{"compound": "BSb", "space_group": "F-43m", "system": "(100) surface", "method": "r2SCAN meta-GGA", "remark": "may be polar", "surface energy [J/m2]": 1.18}
{"compound": "Zn3TeSe2", "space_group": "Cc", "system": "(33-1) surface", "method": "r2SCAN meta-GGA", "surface energy [J/m2]": 0.37}